DFT results

Compound, Space group, Case, Method, Remark, Result, experiment
LiPdCrO4, P4122, -, r2SCAN+U, -, modulus of rigidity (G) 63 GPa; Young's modulus 164 GPa, -
rhombohedral BaCa2WO6, R3, -, r2SCAN+U, -, magnetic moment 0.00 μB per atom, -
Cs2MgTe2, Cmc21, -, r2SCAN+rVV10, -, lowest optical phonon frequency at Γ 34 cm⁻¹; wavenumber of the highest vibrational mode at the Brillouin zone center with TO–LO splitting 234 cm⁻¹; mean polar phonon frequency 91 cm⁻¹, -
orthorhombic LiAl3SnSb2, Imm2, carriers: holes, "a model fitted to full electron-phonon transport (PBEsol, on bands fitted to HSE06's, with spin-orbit coupling)", -, "peak directionally averaged thermoelectric power factor for holes, predicted by a model fit to full matrix elements 27 μW/(cm K²)", -
triclinic PbSnC4N2H16I6, P1, -, DFT-HSE06, -, theoretical bandgap energy 1.84 eV, -
trigonal Co4Al2O9, P-3c1, -, DFT-r2SCAN, -, ρ_calc 5.68 g/cm^3; E_hull (compound itself excluded from the hull) 20 meV atom⁻¹; cohesive energy 5.41 eV per atom, -
cubic Mg3VS4, Pm-3m, "temperature: 300, mass of: V, mass: 24.3", "Boltzmann equation in r2SCAN+rVV10, with V's mass set to 24.3", without scattering by spins, "Tr(κph)/3 at room temperature from the phonon Boltzmann equation at the r2SCAN level, with one atomic species assigned a different mass 24.58 W m-1 K-1; largest principal value of the r2SCAN BTE lattice thermal conductivity tensor at room temperature with the mass of one element artificially altered 24.58 W m-1 K-1; smallest principal component of the lattice thermal conductivity tensor at room temperature from the Boltzmann transport equation with r²SCAN and a modified mass for one element 24.58 W m-1 K-1; ratio of maximum to minimum directional lattice thermal conductivity at room temperature from the Boltzmann transport equation with r2SCAN and an altered atomic mass for one element 1.00; r2SCAN BTE isotope-pure κph at room temperature, averaged over directions, with one element assigned a different mass 25.69 W m-1 K-1; lattice thermal conductivity along the a axis at room temperature from the Boltzmann transport equation in r2SCAN with the atomic mass of one element changed 24.58 W m-1 K-1", -
anti-Th3P4-type Pr4As3, -, -, isotropic Eliashberg theory in r2SCAN, -, Tc obtained from the isotropic Eliashberg equations with the r²SCAN functional 6.2 K, -
tetragonal CsLaNi4P4, P4/nmm, -, DFT-r2SCAN, -, ρ_calc 5.64 g/cm^3; E_hull (compound itself excluded from the hull) 38 meV atom⁻¹; cohesive energy 4.48 eV per atom; density of states at the Fermi energy 0.58 per eV per atom, -
tetragonal Ru2ZnGa4Ge, P4_2/m, temperature: 300, DFT-r2SCAN, -, c-axis κ_lat at room temperature from first-principles Boltzmann transport (r²SCAN) 3.92 W m-1 K-1, -
rhombohedral Ir3Bi2S2, R-3m, -, DFT-r2SCAN, -, modulus of rigidity (G) 44 GPa; Young's modulus 118 GPa, -
cubic ThRu4As12, Im-3, "temperature: 300, grain: 50", "Boltzmann equation in PET-MAD, on a structure that the potential relaxed and DFT didn't", -, mean LTC in 50 nm grains at room temperature from Boltzmann transport calculations using a machine-learned force field 2.61 W m-1 K-1, -
tetragonal Al2SnTe4, I4, -, DFT-r2SCAN, -, magnetic moment 0.00 μB per atom, -
cubic Mg7Ge2Bi2, Fd-3m, -, DFT-HSE06, -, cell volume per atom 25.6 Å³ per atom, -
monoclinic Ti5NbC6, C2/m, -, DFT-r2SCAN, -, mean imaginary relative permittivity ε″ due to interband transitions in the 800–2500 nm range 9.7; average C_abs/V of a small sphere in water (λ = 700–1350 nm) 6.3 μm² per μm³; average C_abs/V of a small sphere in water (λ = 400–700 nm) 9.4 μm² per μm³, -
tetragonal ZnGa2GeP4, I-42m, -, DFT-HSE06, -, "maximum phonon frequency ω_max at Γ (HSE06, no NAC) 397 cm⁻¹; maximum IR mode intensity calculated with HSE06 912 km/mol per formula unit; total IR intensity per unit volume (HSE06) 14.41 km/mol per Å³; HSE06 intensity of the strongest IR band as a share of the total IR intensity 39 %; position of the strongest IR peak (HSE06) 364 cm⁻¹", -
monoclinic LuMgHgAuS4, P2/m, -, HSEsol, -, enthalpy of formation -1.16 eV per atom, -
LiBe2AlS4, Pc, "temperature: 300, grain: 20", Boltzmann equation in r2SCAN, -, "r2SCAN BTE lattice thermal conductivity at room temperature, averaged over x, y and z 27.18 W m-1 K-1; 300 K lattice thermal conductivity (LTC) in the lowest-κ direction from r2SCAN Boltzmann transport calculations 25.19 W m-1 K-1; κL,max/κL,min at room temperature (r2SCAN, BTE) 1.16; mean ratio of phonon line width to phonon frequency at room temperature (DFT-BTE, r2SCAN) 0.69 %; coherence fraction κC/(κP + κC) at room temperature from r2SCAN BTE calculations 0.50 %; mean phonon thermal conductivity κph at room temperature and 20 nm grain size calculated with the r2SCAN functional 5.1 W m-1 K-1", -
cubic Au3Sn2Si3P6, I-43m, -, DFT-HSE06, -, theoretical bandgap energy 0.33 eV, -
rhombohedral Cu8ZnCoTa6O24, R-3, -, r2SCAN+U, -, modulus of rigidity (G) 93 GPa; Young's modulus 241 GPa, -
trigonal TiCl2, P-3m1, -, DFT-r2SCAN, -, spin polarization of the current (negative for minority spin) 0.00 %; minimum plasma frequency over all directions 0.87 eV; max. eigenvalue of the ωp tensor 4.32 eV; ρλ product 15.9 10⁻¹⁶ Ω m²; minimum ρλ over the transport axes 10.9 10⁻¹⁶ Ω m²; ρλ figure of merit along the least favorable axis 215.8 10⁻¹⁶ Ω m², -
wolframite-type FeVO4, P2/c, start: r²SCAN, G₀W₀@r2SCAN, -, Eg (G0W0/r2SCAN) 2.14 eV; minimum spin-conserving direct band gap (r2SCAN+G0W0) 2.24 eV; exchange splitting of the conduction band minimum from G0W0 on top of r2SCAN 0.00 eV; VBM spin splitting from G0W0 with an r2SCAN starting point 0.00 eV, "FeVO4 (phase I, P-1): band gap 2.1 eV"
orthorhombic Y2InN, Cmcm, -, DFT-r2SCAN, -, ρ_calc 6.21 g/cm^3; E_hull (compound itself excluded from the hull) 76 meV atom⁻¹; cohesive energy 5.08 eV per atom; density of states at the Fermi energy 0.31 per eV per atom, -
trigonal AgRh2Ir3Sb4Te8, P-3, -, r2SCAN+rVV10, -, cohesive energy 4.19 eV per atom; density of states at the Fermi energy 0.156 per eV per atom, -
tetragonal V2Se, P4/nmm, -, "r2SCAN+rVV10, from the optical spectrum", -, conduction-electron plasma energy 2.23 eV, -
tetragonal CdZnSn2As4(100) slab, I-4, -, r2SCAN+rVV10, -, surface energy σ 0.92 J/m², -
orthorhombic Hf7Cu10, Cmce, -, "r2SCAN, Reuss's bound at 300 K", -, r2SCAN Reuss-averaged bulk modulus at room temperature 141.4 GPa, -
rhombohedral BeAl2Ta2O9, R-3c, -, DFT-HSE06, -, enthalpy of formation -2.96 eV per atom, -
cubic CsRbIn2O3, P2_13, -, DFT-r2SCAN, -, ρ_calc 5.33 g/cm^3; E_hull (compound itself excluded from the hull) 38 meV atom⁻¹; cohesive energy 3.60 eV per atom, -
reidite (ZrSiO4), I4_1/a, -, DFT-PBEsol, -, ρ_calc 5.19 g/cm^3; E_hull (compound itself excluded from the hull) 55 meV atom⁻¹, "density 5.16 g/cm³ (reidite, scheelite type)"
L12 Co3Pt, -, -, DFT-r2SCAN, -, magnetic moment 1.60 μB per atom, -
triclinic Ti3Nb3W2O16, P-1, -, optB86b-vdW, -, theoretical bandgap energy 0.00 eV, -